{"formula": "Mg3Hf2", "sg": "R-3m, rhombohedral", "xc": "r2SCAN meta-GGA", "width of the hyperbolic region [eV]": 0.00, "interband ε_2 averaged over 800–2500 nm": 64}
{"formula": "C8H4Br2O2", "sg": "C2/c, monoclinic", "xc": "r2SCAN+rVV10 shifted to the HSE06 gap", "refractive index n_b at 589 nm": 1.63, "refractive index n at 40° from [100] (λ = 589 nm)": 1.87, "n (λ = 589 nm, E at 14° to c)": 2.02}